Within RS-DDH, ZnNa2Br2I2 (space group P1) (on the lattice of Ag2ZnBr2I2) is found to have a calculated Eg^dir of 5.307 eV.

Within r2SCAN, C18H8N4O2 (space group C2/m) (at 1 GPa) is found to have a calculated electronic band gap of 1.6 eV.

Within r2SCAN+rVV10, MnP-type MoAs (space group Pnma) (+0.75% uniaxial strain along [010]) is found to have a cell volume per atom of 16 Å3/atom.

Al3TaTi2 (space group Cmmm) (-3.6% uniaxial strain along [100]) was studied in PBEsol, where its near-Fermi-level density of states (DOS, window half-width ≈ 0.2 eV) equals 0.699 states/eV per atom, its E(ε) − E(0) equals 5.784 meV/atom and its uniaxial normal stress (compression negative) equals -2.532 GPa.

Pb4SSe2Te (space group C2/m) (+1.5% biaxial strain in the (001) plane, other dimensions held) was studied in GFN1-xTB (tight binding), where its E(ε) − E(0) equals 9.133 meV/atom and its average in-plane normal stress (+ tensile, − compressive) equals 3.628 GPa.

Within HSE06, OsCsBr6 (space group R-3m) (at 4 GPa) is found to have a highest spin magnetic moment among all atomic sites of 2.131 μB.

Within r2SCAN, CoMg5S6 (space group C2/m) (remark: doubtful: the run may have ended in a false, metastable or unconverged electronic or spin state) is found to have a near-Fermi-level density of states (DOS, window half-width ≈ 0.4 eV) of 0.260 states/eV per atom and a DOS spin polarization near EF of -84.71 %.

Within evGW0@r2SCAN, Zn6STe5 (space group P3m1) (+3% biaxial strain in the (10-10) plane) is found to have a calculated Eg^dir of 1.472 eV.

Be2SnPbP4 (space group I-4) was studied in HSE06, where its calculated Eg^dir equals 1.197 eV.

AlInBaO4 (space group I4mm) was studied in PBEsol, where its E_f equals -2.3 eV atom⁻¹.

Within PBEsol, Ta2Ba4O9 (space group P63/m) (at 4 GPa) is found to have a directionally averaged hole effective mass (harmonic mean) of 2.443 m₀.

MoW2ReSe8 (space group Imm2) was studied in r2SCAN+D3(BJ), where its cell volume per atom equals 20 Å3/atom.